Calculated properties

Q: What does DD-r²SCANH give for C₂F₆Hg₂O₆S₂ (space group P1̄) (pressure: 1.5 GPa)?
A: The computed band gap E_g is 6.7 eV.

Task: estimate the MACE-MPA-0 (machine-learned potential) result for Fe₂Co₉Pd (space group P3m1) (-2% [0001] uniaxial strain).
Answer: atomic volume 12 Å³ per atom

Q: What does PET-OMat-S (machine-learned potential) give for GaIn3P3As (space group Pm)?
A: The atomic volume is 26 Å³ per atom.

Q: What does HSEsol give for NbC₂ (space group P6/mmm)?
A: The atomic volume is 9 Å³ per atom.